Calculated properties

Q: What does r²SCAN-D4//PBE0-D3(BJ) give for the gas-phase reaction CH3CH(CH3)NC(CH3)NC(CH3)CH3 → CH3C(CH3)NC(CH3)N + CH3CHCH3 (remark: not checked against measurements)?
A: The reaction enthalpy ΔrH at T = 298 K is 283.6 kJ mol⁻¹.

Task: estimate the PBEsol on HSE06 geometries result for a Li atom occupying a Zn lattice site (Li_Zn) in InGaZnO4 (space group P2/m) (Ga and Zn ordered in rows, charge +1, spin 1, about C1 symmetry, nucleus: O with 1 Li at 1.95 Å and 3 In at 2.14 to 2.16 Å, 2.83 Å from the atom with the most spin).
Answer: isotropic part of the ¹⁷O hyperfine tensor -3.62 MHz, oxygen-17 anisotropic hyperfine constant b, defined by A∥ = a + 2b 4.94 MHz, nuclear quadrupole coupling constant of ¹⁷O 1.22 MHz and Voronoi atomic spin population ρ 0.124 electrons

Q: What does r²SCAN give for Au_i diffusion in Ti2N (space group P42/mnm)?
A: The μ(Au) in the lowest-energy state is 0.0 Bohr magnetons, the defect-induced volume change upon relaxation, lowest-energy state is 17.5 Å³, the d_min(Au-Ti) in the lowest-energy configuration is 2.37 angstrom and the d_min(Au-N) in the lowest-energy configuration is 2.68 angstrom.

Q: What does ωB97M-V//ωB97X-D3(BJ) give for the gas-phase dissociative electron attachment e⁻ + PH2(NHtBu) → PH2⁻ + NHtBu (remark: not checked against measurements)?
A: The thermodynamic energy threshold E_thr at 0 K is 1.87 eV.

Q: What does HSE give for a C–Si defect pair (C_O–Si_Hf) in baddeleyite-type HfO2 (charge +1, spin 1/2, on the O site with 4 Hf at a mean 2.20 Å, about C1 symmetry, nucleus: O with 3 Hf at 2.06 to 2.16 Å, 2.85 Å from the atom with the most spin) (remark: this charge is never the stable one)?
A: The isotropic part of the ¹⁷O hyperfine tensor is -5.59 MHz, the oxygen-17 anisotropic hyperfine constant b, defined by A∥ = a + 2b is -1.57 MHz, the nuclear quadrupole coupling constant of ¹⁷O is 1.07 MHz, the electric field gradient asymmetry parameter is 0.10, the Voronoi atomic spin population ρ is 0.011 electrons and the integrated s spin density inside the atomic PAW sphere is 0.001 electrons.

Q: What does binary-encounter-Bethe (BEB) theory on Hartree-Fock orbitals with an ωB97M-V threshold give for gaseous Ti(CF3)Cl3 (name: trichloro(trifluoromethyl)titanium) (remark: not checked against measurements; Hartree-Fock's electronic state may differ from DFT's)?
A: The total electron impact ionisation cross-section at 12 eV is 0.0761 Å², the total electron impact ionisation cross-section at 15 eV is 0.785 Å², the total electron impact ionisation cross-section at 20 eV is 3.80 Å², the total electron impact ionisation cross-section at 30 eV is 8.71 Å², the total electron impact ionisation cross-section at 50 eV is 13.4 Å² and the total electron impact ionisation cross-section at 70 eV is 14.9 Å².

Q: What does harmonic transition-state theory on r²SCAN+rVV10//rev-vdW-DF2 give for the reaction HCHO* → CH2* + O* on Al-terminated γ-TiAl(110) (remark: the same calculation in rev-vdW-DF2 missed its lab check on barriers; a structure isn't fully relaxed; the energy of spin polarization is rev-vdW-DF2's; the slab's lower magnetic state isn't used)?
A: The log10 of the forward rate coefficient in s⁻¹ at 200 °C is 6.5, the log10 of the forward rate coefficient in s⁻¹ at 300 °C is 7.8, the log10 of the forward rate coefficient in s⁻¹ at 400 °C is 8.7, the log10 of the backward rate constant in site⁻¹ s⁻¹ at 300 °C and unit coverages is -9.9 and the common logarithm of the reaction probability per molecule striking the surface from the gas at 300 °C is 0.0.

Q: What does PW6B95-D3(BJ)//ωB97X-D3(BJ) give for an intermediate of the gas-phase abstraction Ta(CH3)3Cl2 + SiH3 → Ta(CH3)3Cl + SiH3Cl (doublet, with both the old and the new bonds) (remark: not checked against measurements; strong spin-orbit coupling is left out)?
A: The enthalpy relative to the separated reactants at 298 K is -31.3 kJ mol⁻¹.

Task: estimate the r²SCAN result for interstitial N at the coincidence interface of B20 CoSi(001) with Ru(0001) (one solute atom per 0.96 nm², matched at 5:15 surface cells, rotated by 11.6°, Ru strained by 2.5% and -1.4%) (remark: not checked against measurements; an idealized interface, with no sites tried inside the Ru; the host has moments that may be an artifact; the interface was relaxed in a higher electronic state).
Answer: E_seg,min (bulk interstitial reference in CoSi, negative = bound) -2.02 eV

Q: What does binary-encounter-Bethe (BEB) theory on Hartree-Fock orbitals with an ωB97M-V threshold give for gaseous AlH3(py) (name: trihydrido(pyridine)aluminium) (remark: not checked against measurements)?
A: The Maxwellian electron-impact ionization rate coefficient at Te = 2 eV is 5.2e-16 m³/s, the Maxwellian electron-impact ionization rate coefficient at Te = 3 eV is 3.9e-15 m³/s, the Maxwellian electron-impact ionization rate coefficient at Te = 5 eV is 2.4e-14 m³/s and the Maxwellian electron-impact ionization rate coefficient at Te = 10 eV is 1.2e-13 m³/s.

Q: What does ωB97X-D3(BJ) give for gaseous SbH3 (name: antimony trihydride)?
A: The charge on the Sb atom from Hirshfeld population analysis (HPA) is 0.16 e and the per-atom H Hirshfeld charge is -0.05 e.

Q: What does r²SCAN+rVV10 give for a top Zr atom (originally bonded to 6 O) carrying 3 acac (the surface has 3 H on its O atoms) on bare monoclinic ZrO2(-111) (1.33 nm² cell) (remark: a state may be metastable; crowded by its periodic images)?
A: The atomic charge of Zr from Bader analysis is 2.68 e, the total net charge on the ligands (Bader) is -2.18 e, the outward relaxation of the Zr atom is 1.83 angstrom, the bond length from the Zr atom to its nearest bonded surface atom is 1.94 angstrom and the number of bonds anchoring the zirconium atom to the surface that remain is 3.

Q: What does r²SCAN-D4//ωB97X-D3(BJ) give for the gas-phase silylation Pt(CH3)3Cp + SiH4 → Pt(SiH3)(CH3)3 + CpH (remark: not checked against measurements)?
A: The ΔH‡(298 K) relative to separated reactants on the singlet surface is 107.8 kJ mol⁻¹.

Task: estimate the LAK on r²SCAN geometries result for a Zn atom (bonded to 4 O; 2.44 Å from the defect) at interstitial H (charge -1; as H on metal; nearest metals Zn at 1.7 Å, Zn at 1.7 Å, Zn at 2.4 Å, Zn at 3.1 Å and In at 3.1 Å) in amorphous indium gallium zinc oxide with an atomic ratio of In:Ga:Zn = 1:3:2 (remark: such values missed their lab check; a learned potential made the glass; usually not the lowest form at this charge).
Answer: electric quadrupole interaction constant C_Q(⁶⁷Zn) 16.4 MHz

Task: estimate the RPBE ΔSCF on r²SCAN+rVV10 geometries result for a C atom (bonded to H, 2 C and Ir; one of 7 alike) of intact adsorbed (1,3-cyclohexadiene)(methylcyclopentadienyl)iridium on Ir(111), with a quarter layer of O in fcc hollows (2×2) (coverage 0.98 per nm²) (remark: not checked against measurements).
Answer: core-level C 1s binding-energy shift (relative to C bonded to H, 2 C and Ir in gaseous Ir(MeCp)(chd), 1.42, 1.43 and 2.27 Å from its heavy neighbours, after adding the adsorbate-free surface's work function) 0.22 eV

Q: What does r²SCAN + transition-state theory give for interstitial H in amorphous Ga-Zn oxide (Ga:Zn = 1:5) (150-atom sample no. 4) (remark: a learned potential made the glass; the activation energy is too high, to judge by measurements)?
A: The effective activation energy of defect diffusion, charge state +1, 100 to 400 °C is 1.02 eV and the Arrhenius pre-exponential of the diffusivity as log10(D0 in cm²/s), q = +1, T = 100–400 °C is -1.4.

Q: What does ωB97M-V//ωB97X-D3(BJ) give for the gas-phase dissociative ionization e⁻ + GaCl3(OMe2) → GaCl2(OMe2)⁺ + Cl + 2 e⁻ (remark: not checked against measurements)?
A: The thermodynamic energy threshold E_thr at 0 K is 10.99 eV.

Task: estimate the ωB97X-D3(BJ) result for gaseous Rh(dmae)2⁻ (singlet, anion of: bis(2-dimethylaminoethoxo)rhodium).
Answer: charge on the Rh atom from Hirshfeld population analysis (HPA) 0.07 e and Hirshfeld charge on each 2-dimethylaminoethoxo ligand -0.53 e

Q: What does PBE0-D3(BJ)/SMD//B3LYP-D4 give for the aqueous cleavage of the Si-O bond of SiH2(OH)-OSiH3 (a cluster model of hydrogen silsesquioxane) by F⁻ (3 further explicit waters, etchant at 1 mol/L, associative path) (remark: this method missed its lab check; no saddle was found, so a constrained structure stands in for it)?
A: The Gibbs energy at 25 °C of the second transition state, where the silicon–oxygen bond breaks, referenced to infinitely separated reactants is 57.1 kJ mol⁻¹.

Q: What does BEEF-vdW on rev-vdW-DF2 geometries give for an ordered monolayer of the phosphonic acid C6H7O3P (R-PO(OH)2 → RPO3H* + ½ H2, R = phenyl) on bare Cu(100) surface (remark: this kind of calculation missed its lab check; at one density or more, a proton has passed between the heads, so the equation gives their average form)?
A: The coverage Γ of lowest E per molecule (tested at 3.94, 4.51 and 5.26) is 3.94 molecules/nm².

Q: What does rev-vdW-DF2 give for the Ni(CH3N(CH3)CH2CHN(CH3)CH3)Cl2 adsorbate on the (Al,Ni)-terminated NiAl(110) slab (remark: some starts fell apart, so it may be short-lived)?
A: The nearest-neighbour Ni_ads–Al_surf distance is 2.35 angstrom, the d_min(Ni_ads-Ni_surf) is 2.35 angstrom, the nearest-neighbour C_ads–Al_surf distance is 2.07 angstrom, the nearest-neighbour N_ads–Al_surf distance is 2.22 angstrom, the nearest-neighbour Cl_ads–Al_surf distance is 2.29 angstrom and the nearest-neighbour Cl_ads–Ni_surf distance is 2.44 angstrom.

Task: estimate the r²SCAN result for interstitial Rh (Rh_i) in TiSi2 (space group Fddd) (remark: not checked against measurements).
Answer: heat of solution of Rh from bulk rhodium 1.42 eV

Q: What does optB88-vdW//rev-vdW-DF2 give for CH3CH2CH_ads on molybdenum (321) (remark: the same calculation in rev-vdW-DF2 missed its lab check)?
A: The formation energy referenced to gas-phase CH4 and H2 is 1.43 eV.

Task: estimate the r²SCAN+rVV10 result for the reaction GaCl3(g) + H* → GaCl2* + HCl(g) (exchange with a surface group; the two bonds swap partners) at a surface Si atom on H-covered Si(110) (1.25 nm² cell) (remark: not checked against measurements; other bonds change too).
Answer: E_rxn (separated products vs. separated reactants) 0.28 eV, ΔE_rxn from the separated reactants to the adsorbed products, prior to desorption 0.01 eV and E_des of the gaseous product 0.27 eV